Relaxed structures from a DFT study of Mo on Si's site at the perfect 60° dislocation in Si (Fd-3m)

They can include metastable forms and reference structures, such as a clean host or a free molecule. Learned potentials proposed many of the starting structures, and made any amorphous part.

The defect in the dipole's cell (MoSi575, charge +1), relaxed in r2SCAN:
576
Lattice="18.2425 -18.9558 -1.0481 21.6862 18.9558 0.6063 0 0 15.3992" pbc="T T T"
Si 17.629 -2.759 -0.061
Si 23.883 -0.389 -0.148
Si 26.046 0.457 -0.132
Si 19.811 -16.203 0.011
Si 22.098 -15.404 0.023
Si 15.476 -3.594 0.005
Si 22.119 -3.552 -0.03
Si 24.331 -2.732 -0.002
Si 15.458 -15.424 0.073
Si 15.63 -13.072 0.138
Si 22.269 -13.035 0.072
Si 24.544 -12.273 0.113
Si 17.839 -12.247 0.09
Si 17.892 -9.885 0.107
Si 24.591 -9.879 0.11
Si 20.104 -9.082 0.083
Si 13.497 -6.83 0.145
Si 20.054 -6.716 0.051
Si 26.837 -6.657 0.125
Si 15.641 -5.947 0.085
Si 22.267 -5.92 0.052
Si 11.295 -3.171 0.143
Si 13.536 -9.15 0.173
Si 26.847 -9.082 0.169
Si 29.088 -5.778 0.188
Si 29.062 -3.322 0.154
Si 11.337 -9.891 0.34
Si 10.888 -0.923 0.331
Si 31.488 -2.682 0.359
Si 9.127 -6.138 0.48
Si 32.001 -0.356 0.512
Si 38.766 -0.424 0.518
Si 6.913 -6.782 0.603
Si 9.142 -3.853 0.591
Si 34.343 0.447 0.583
Mo 29.457 0.292 0.685
Si 34.908 2.764 0.74
Si 4.985 -2.747 0.756
Si 30.778 3.811 0.873
Si 33.016 6.756 0.876
Si 5.424 -0.411 0.971
Si 7.7 0.311 1.04
Si 1.123 0.41 0.975
Si 30.8 6.1 0.997
Si 8.395 2.619 1.135
Si 28.805 2.642 1.139
Si 28.6 9.869 1.134
Si 10.841 3.288 1.342
Si 10.84 5.741 1.297
Si 26.467 6.782 1.314
Si 13.086 9.055 1.317
Si 26.411 9.108 1.295
Si 24.303 13.059 1.346
Si 17.681 5.911 1.432
Si 24.313 5.924 1.386
Si 13.095 6.63 1.361
Si 19.894 6.706 1.428
Si 19.839 9.07 1.399
Si 15.342 9.857 1.375
Si 22.051 9.872 1.372
Si 22.095 12.233 1.395
Si 15.386 12.252 1.375
Si 17.658 13.019 1.415
Si 24.454 15.413 1.42
Si 15.627 2.725 1.495
Si 22.33 2.745 1.536
Si 17.838 3.545 1.514
Si 24.489 3.571 1.468
Si 17.816 15.39 1.468
Si 20.103 16.186 1.478
Si 13.976 -0.455 1.674
Si 20.548 -0.412 1.728
Si 16.117 0.389 1.663
Si 22.728 0.403 1.741
Si 27.367 -0.247 1.834
Si 18.745 -15.401 1.945
Si 18.76 -3.563 1.88
Si 14.375 -2.805 1.924
Si 20.947 -2.759 1.87
Si 16.505 -16.236 1.97
Si 18.925 -13.039 2.003
Si 21.165 -12.239 1.998
Si 21.219 -9.87 2.007
Si 16.8 -9.088 2.037
Si 23.458 -9.082 2.025
Si 16.741 -6.736 2.011
Si 23.423 -6.701 1.988
Si 18.927 -5.923 1.967
Si 25.658 -5.885 2.029
Si 12.36 -3.903 2.047
Si 25.554 -3.498 1.955
Si 27.799 -2.608 2.038
Si 14.583 -12.243 2.07
Si 14.616 -9.909 2.097
Si 27.972 -9.926 2.113
Si 30.225 -6.628 2.142
Si 12.432 -6.186 2.121
Si 32.514 -5.887 2.248
Si 10.234 -9.167 2.3
Si 32.625 -3.5 2.295
Si 34.968 -2.758 2.35
Si 10.227 -6.866 2.365
Si 35.444 -0.419 2.444
Si 5.864 -5.962 2.549
Si 8.122 -2.948 2.549
Si 37.73 0.385 2.451
Si 31.017 0.844 2.464
Si 5.935 -3.636 2.651
Si 33.964 3.652 2.695
Si 10.841 -0.892 2.777
Si 31.755 3.033 2.798
Si 34.064 5.973 2.783
Si 2.172 -0.4 2.9
Si 4.463 0.405 2.937
Si 8.562 -0.666 2.962
Si 4.945 2.741 2.996
Si 29.718 6.816 2.961
Si 29.695 9.12 3.028
Si 7.294 3.464 3.061
Si 27.767 3.525 3.148
Si 7.417 5.855 3.094
Si 27.602 5.897 3.159
Si 9.707 6.595 3.199
Si 11.962 9.896 3.224
Si 25.319 9.917 3.209
Si 12.15 2.625 3.322
Si 14.288 5.875 3.306
Si 16.523 6.689 3.344
Si 23.202 6.719 3.307
Si 16.482 9.069 3.309
Si 23.143 9.075 3.287
Si 18.721 9.858 3.323
Si 18.77 12.227 3.336
Si 25.348 12.247 3.254
Si 21.01 13.026 3.329
Si 25.609 2.783 3.4
Si 14.399 3.493 3.384
Si 21.189 3.554 3.438
Si 21.015 5.913 3.357
Si 21.181 15.388 3.391
Si 23.425 16.217 3.371
Si 12.69 0.307 3.502
Si 19.002 2.747 3.459
Si 17.226 -0.42 3.631
Si 19.393 0.4 3.623
Si 23.94 -0.401 3.681
Si 26.11 0.471 3.682
Si 22.111 -3.556 3.817
Si 17.638 -2.763 3.794
Si 24.327 -2.747 3.843
Si 19.811 -16.201 3.861
Si 15.47 -15.424 3.908
Si 22.095 -15.397 3.871
Si 22.268 -13.031 3.921
Si 17.842 -12.248 3.937
Si 20.103 -9.084 3.931
Si 20.051 -6.718 3.897
Si 15.643 -5.95 3.94
Si 22.265 -5.924 3.898
Si 15.488 -3.596 3.85
Si 11.216 -2.993 3.855
Si 15.633 -13.07 3.975
Si 24.543 -12.269 3.96
Si 17.89 -9.887 3.955
Si 24.592 -9.877 3.958
Si 26.848 -9.08 4.019
Si 13.513 -6.862 4.05
Si 26.84 -6.656 3.976
Si 29.093 -5.775 4.044
Si 29.087 -3.332 3.997
Si 13.546 -9.171 4.054
Si 11.339 -9.891 4.199
Si 31.502 -2.633 4.199
Si 32.089 -0.294 4.228
Si 9.134 -6.097 4.316
Si 6.92 -6.761 4.441
Si 9.132 -3.798 4.413
Si 38.775 -0.429 4.366
Si 34.416 0.421 4.363
Si 5.009 -2.747 4.622
Si 34.932 2.745 4.572
Si 33.016 6.76 4.741
Si 1.11 0.414 4.817
Si 30.786 3.831 4.793
Si 5.522 -0.422 4.861
Si 30.797 6.119 4.872
Si 7.868 0.291 4.978
Si 8.428 2.626 4.995
Si 28.602 9.886 4.972
Si 26.467 6.779 5.051
Si 26.414 9.108 5.088
Si 28.709 2.941 5.238
Si 10.857 3.297 5.201
Si 10.847 5.746 5.152
Si 24.313 5.931 5.223
Si 13.1 6.633 5.212
Si 13.089 9.057 5.169
Si 19.838 9.071 5.249
Si 15.345 9.857 5.227
Si 22.051 9.874 5.219
Si 22.096 12.236 5.245
Si 15.39 12.251 5.229
Si 24.307 13.06 5.2
Si 15.616 2.726 5.342
Si 24.474 3.579 5.302
Si 17.677 5.907 5.282
Si 19.891 6.705 5.277
Si 17.662 13.017 5.264
Si 17.822 15.385 5.316
Si 24.467 15.415 5.281
Si 20.105 16.184 5.325
Si 22.322 2.747 5.37
Si 17.833 3.54 5.362
Si 13.844 -0.498 5.497
Si 16.013 0.378 5.498
Si 22.727 0.404 5.546
Si 20.559 -0.414 5.557
Si 18.761 -3.568 5.733
Si 20.946 -2.761 5.72
Si 27.255 -0.331 5.681
Si 16.506 -16.232 5.818
Si 18.748 -15.403 5.798
Si 21.165 -12.241 5.85
Si 23.417 -6.707 5.838
Si 18.932 -5.927 5.818
Si 12.288 -3.729 5.811
Si 25.542 -3.514 5.801
Si 14.378 -2.805 5.761
Si 18.925 -13.041 5.854
Si 14.597 -12.267 5.924
Si 21.217 -9.872 5.858
Si 16.804 -9.091 5.887
Si 23.456 -9.087 5.875
Si 16.748 -6.736 5.862
Si 12.387 -6.053 5.938
Si 25.652 -5.896 5.879
Si 27.79 -2.649 5.867
Si 14.631 -9.941 5.956
Si 27.974 -9.921 5.964
Si 30.231 -6.624 5.993
Si 10.24 -9.134 6.145
Si 32.516 -5.871 6.095
Si 32.635 -3.478 6.13
Si 10.221 -6.833 6.206
Si 34.98 -2.756 6.198
Si 31.383 0.656 6.244
Si 35.462 -0.421 6.278
Si 37.743 0.385 6.301
Si 5.881 -5.958 6.401
Si 8.182 -2.948 6.421
Si 29.103 0.877 6.39
Si 5.978 -3.628 6.514
Si 34.001 3.636 6.534
Si 31.817 2.942 6.629
Si 34.077 5.96 6.632
Si 2.147 -0.397 6.733
Si 4.421 0.416 6.749
Si 4.943 2.746 6.837
Si 29.704 6.869 6.816
Si 8.759 -0.722 6.919
Si 7.293 3.478 6.902
Si 7.416 5.864 6.94
Si 29.698 9.165 6.877
Si 27.574 3.873 7.043
Si 27.506 6.158 7.018
Si 9.707 6.602 7.048
Si 25.337 9.89 7.043
Si 23.147 9.079 7.135
Si 11.964 9.899 7.076
Si 25.366 12.232 7.096
Si 12.154 2.595 7.182
Si 25.56 2.785 7.241
Si 14.398 3.484 7.239
Si 14.286 5.868 7.16
Si 21.023 5.913 7.203
Si 16.522 6.685 7.196
Si 23.21 6.726 7.151
Si 16.482 9.066 7.16
Si 18.72 9.856 7.174
Si 18.768 12.226 7.188
Si 21.007 13.024 7.18
Si 21.172 15.386 7.241
Si 23.411 16.217 7.216
Si 19.004 2.747 7.305
Si 21.192 3.552 7.284
Si 17.224 -0.416 7.445
Si 12.754 0.283 7.426
Si 23.825 -0.406 7.518
Si 19.402 0.4 7.451
Si 25.965 0.437 7.502
Si 17.628 -2.758 7.638
Si 19.817 -16.204 7.713
Si 22.102 -15.404 7.724
Si 22.261 -5.927 7.75
Si 15.477 -3.591 7.705
Si 22.106 -3.561 7.667
Si 24.315 -2.743 7.687
Si 15.479 -15.429 7.766
Si 15.638 -13.077 7.834
Si 22.271 -13.035 7.773
Si 24.546 -12.273 7.813
Si 17.844 -12.249 7.788
Si 17.891 -9.888 7.806
Si 24.593 -9.878 7.81
Si 20.102 -9.085 7.782
Si 13.5 -6.823 7.844
Si 20.049 -6.721 7.75
Si 26.842 -6.653 7.825
Si 15.644 -5.944 7.785
Si 29.093 -3.312 7.846
Si 11.296 -3.167 7.842
Si 13.543 -9.141 7.873
Si 26.85 -9.079 7.87
Si 29.095 -5.765 7.891
Si 11.343 -9.87 8.04
Si 10.887 -0.919 8.031
Si 31.53 -2.634 8.057
Si 9.127 -6.132 8.179
Si 38.776 -0.426 8.231
Si 32.22 -0.324 8.175
Si 34.491 0.4 8.238
Si 6.912 -6.773 8.303
Si 9.142 -3.849 8.29
Si 34.947 2.736 8.426
Si 4.983 -2.748 8.456
Si 30.802 3.853 8.579
Si 33.029 6.781 8.576
Si 5.416 -0.411 8.672
Si 7.695 0.31 8.741
Si 1.128 0.408 8.683
Si 30.815 6.138 8.692
Si 29.044 0.915 8.84
Si 8.393 2.618 8.835
Si 28.596 9.88 8.835
Si 28.641 3.167 8.947
Si 10.841 3.288 9.043
Si 10.841 5.741 8.998
Si 26.43 6.839 8.981
Si 13.089 9.055 9.018
Si 26.394 9.149 8.98
Si 24.307 13.049 9.04
Si 17.685 5.911 9.131
Si 24.297 5.936 9.082
Si 13.096 6.63 9.062
Si 19.899 6.707 9.126
Si 19.842 9.072 9.098
Si 15.344 9.859 9.076
Si 22.054 9.874 9.069
Si 22.096 12.234 9.094
Si 15.388 12.256 9.076
Si 17.662 13.02 9.117
Si 24.452 15.407 9.119
Si 15.632 2.727 9.196
Si 22.308 2.747 9.231
Si 17.844 3.546 9.214
Si 24.456 3.582 9.156
Si 17.823 15.389 9.173
Si 20.108 16.185 9.181
Si 13.98 -0.451 9.375
Si 20.539 -0.412 9.426
Si 27.186 -0.296 9.45
Si 16.122 0.391 9.365
Si 22.714 0.406 9.429
Si 18.751 -15.401 9.647
Si 18.757 -3.565 9.579
Si 25.542 -3.5 9.645
Si 14.378 -2.8 9.624
Si 20.943 -2.759 9.569
Si 16.515 -16.238 9.671
Si 18.927 -13.04 9.704
Si 21.166 -12.239 9.698
Si 21.219 -9.87 9.707
Si 16.799 -9.092 9.735
Si 23.457 -9.082 9.724
Si 16.74 -6.738 9.711
Si 23.42 -6.701 9.687
Si 18.925 -5.925 9.667
Si 25.654 -5.886 9.725
Si 12.363 -3.896 9.747
Si 27.782 -2.611 9.702
Si 14.58 -12.254 9.765
Si 14.615 -9.916 9.794
Si 27.973 -9.925 9.813
Si 30.226 -6.626 9.84
Si 12.437 -6.178 9.821
Si 32.514 -5.882 9.95
Si 10.24 -9.149 10
Si 32.628 -3.493 9.991
Si 31.146 0.717 9.99
Si 10.231 -6.851 10.065
Si 34.971 -2.761 10.058
Si 8.122 -2.947 10.249
Si 35.46 -0.426 10.173
Si 37.738 0.382 10.174
Si 5.863 -5.96 10.251
Si 5.934 -3.634 10.352
Si 31.758 2.944 10.448
Si 33.959 3.624 10.361
Si 10.841 -0.889 10.477
Si 34.061 5.955 10.471
Si 2.165 -0.403 10.612
Si 4.458 0.404 10.644
Si 8.561 -0.665 10.661
Si 4.943 2.74 10.699
Si 29.724 6.84 10.663
Si 29.702 9.142 10.729
Si 7.293 3.463 10.763
Si 7.417 5.854 10.795
Si 27.6 3.797 10.919
Si 27.538 6.104 10.889
Si 9.707 6.595 10.899
Si 11.962 9.897 10.923
Si 25.317 9.92 10.92
Si 12.151 2.626 11.022
Si 14.29 5.874 11.006
Si 16.527 6.689 11.044
Si 23.201 6.724 11.013
Si 16.485 9.069 11.009
Si 23.141 9.078 10.991
Si 18.724 9.858 11.025
Si 18.771 12.229 11.041
Si 25.347 12.249 10.958
Si 21.012 13.027 11.032
Si 25.552 2.796 11.098
Si 14.402 3.493 11.084
Si 21.192 3.555 11.148
Si 21.016 5.914 11.061
Si 21.178 15.389 11.099
Si 23.425 16.211 11.074
Si 12.691 0.308 11.202
Si 19.005 2.748 11.164
Si 17.233 -0.417 11.334
Si 19.402 0.403 11.331
Si 23.915 -0.389 11.379
Si 26.077 0.487 11.363
Si 22.111 -3.552 11.516
Si 17.641 -2.76 11.496
Si 24.326 -2.736 11.538
Si 19.805 -16.202 11.567
Si 15.463 -15.429 11.599
Si 22.091 -15.398 11.575
Si 22.266 -13.031 11.622
Si 17.839 -12.25 11.636
Si 20.102 -9.083 11.63
Si 20.052 -6.717 11.597
Si 15.647 -5.946 11.64
Si 22.266 -5.92 11.598
Si 15.491 -3.592 11.551
Si 11.217 -2.99 11.556
Si 15.629 -13.073 11.673
Si 24.541 -12.27 11.66
Si 17.89 -9.887 11.655
Si 24.59 -9.877 11.658
Si 26.846 -9.081 11.718
Si 13.517 -6.856 11.748
Si 26.835 -6.656 11.673
Si 29.083 -5.773 11.735
Si 29.07 -3.324 11.683
Si 13.554 -9.164 11.751
Si 11.349 -9.878 11.894
Si 31.477 -2.652 11.898
Si 9.137 -6.092 12.018
Si 31.977 -0.307 11.959
Si 6.923 -6.755 12.144
Si 9.134 -3.794 12.115
Si 38.753 -0.426 12.098
Si 34.34 0.421 12.06
Si 5.009 -2.747 12.324
Si 34.922 2.737 12.253
Si 33.036 6.776 12.428
Si 1.097 0.414 12.533
Si 30.858 3.835 12.45
Si 5.524 -0.422 12.562
Si 30.826 6.125 12.555
Si 7.87 0.291 12.678
Si 8.429 2.625 12.695
Si 28.604 9.893 12.679
Si 28.706 3.176 12.836
Si 26.446 6.831 12.83
Si 26.405 9.147 12.826
Si 10.857 3.296 12.901
Si 10.847 5.745 12.851
Si 24.309 5.937 12.935
Si 13.1 6.632 12.911
Si 13.089 9.056 12.867
Si 15.345 9.855 12.926
Si 22.052 9.873 12.924
Si 15.389 12.248 12.927
Si 22.097 12.235 12.948
Si 24.309 13.055 12.908
Si 15.617 2.726 13.043
Si 24.478 3.585 13.031
Si 17.679 5.907 12.984
Si 19.893 6.703 12.982
Si 19.839 9.07 12.951
Si 17.659 13.019 12.97
Si 17.813 15.389 13.029
Si 24.469 15.412 12.985
Si 20.098 16.185 13.034
Si 22.325 2.75 13.088
Si 17.835 3.539 13.066
Si 13.845 -0.498 13.197
Si 16.015 0.378 13.199
Si 20.576 -0.407 13.27
Si 22.75 0.412 13.275
Si 18.767 -3.564 13.434
Si 20.953 -2.756 13.423
Si 27.216 -0.306 13.369
Si 16.48 -16.232 13.522
Si 18.731 -15.405 13.5
Si 21.161 -12.241 13.549
Si 23.419 -6.701 13.538
Si 18.935 -5.924 13.519
Si 12.289 -3.73 13.51
Si 25.544 -3.497 13.499
Si 14.379 -2.806 13.462
Si 18.919 -13.042 13.555
Si 14.598 -12.263 13.622
Si 21.217 -9.871 13.557
Si 16.806 -9.088 13.587
Si 23.456 -9.083 13.574
Si 16.75 -6.733 13.562
Si 12.388 -6.055 13.637
Si 25.655 -5.885 13.578
Si 27.793 -2.623 13.559
Si 14.633 -9.938 13.655
Si 27.972 -9.923 13.662
Si 30.222 -6.626 13.686
Si 10.244 -9.138 13.843
Si 32.508 -5.883 13.792
Si 32.613 -3.493 13.827
Si 28.984 1.128 13.837
Si 10.222 -6.836 13.906
Si 34.949 -2.751 13.908
Si 35.345 -0.401 14.01
Si 37.674 0.391 14.021
Si 31.285 0.713 13.98
Si 5.881 -5.958 14.105
Si 8.183 -2.948 14.123
Si 5.98 -3.628 14.215
Si 34.014 3.646 14.212
Si 31.834 2.968 14.335
Si 34.078 5.968 14.326
Si 2.153 -0.398 14.435
Si 4.424 0.416 14.449
Si 4.944 2.746 14.538
Si 29.722 6.857 14.51
Si 8.762 -0.723 14.618
Si 7.293 3.478 14.602
Si 7.415 5.864 14.639
Si 29.705 9.154 14.573
Si 27.539 6.114 14.75
Si 9.706 6.6 14.747
Si 27.671 3.817 14.846
Si 23.147 9.078 14.841
Si 11.961 9.897 14.771
Si 25.335 9.897 14.78
Si 25.365 12.237 14.813
Si 12.153 2.594 14.881
Si 14.396 3.483 14.938
Si 14.285 5.867 14.859
Si 21.023 5.912 14.911
Si 16.52 6.684 14.895
Si 23.21 6.724 14.865
Si 16.481 9.064 14.859
Si 18.718 9.855 14.875
Si 18.767 12.224 14.889
Si 21.006 13.023 14.881
Si 21.173 15.384 14.942
Si 23.411 16.218 14.916
Si 19.006 2.747 15.011
Si 25.61 2.791 14.951
Si 21.195 3.551 14.998
Si 17.225 -0.417 15.147
Si 12.752 0.281 15.126
Si 19.405 0.399 15.157
